When Mo in place of one Ru atom 2.1 Å below the Al/Ru-terminated RuAl(110) surface is calculated with rev-vdW-DF2, the height of Mo above the clean surface's top atoms is -1.72 Å, the displacement of Mo from the lattice site is 0.39 Å, the distance from Mo to the nearest Ru is 2.42 Å, the distance from Mo to the nearest Al is 2.73 Å, the Bader charge of Mo is 0.04 e and the largest displacement of a host atom is 0.46 Å.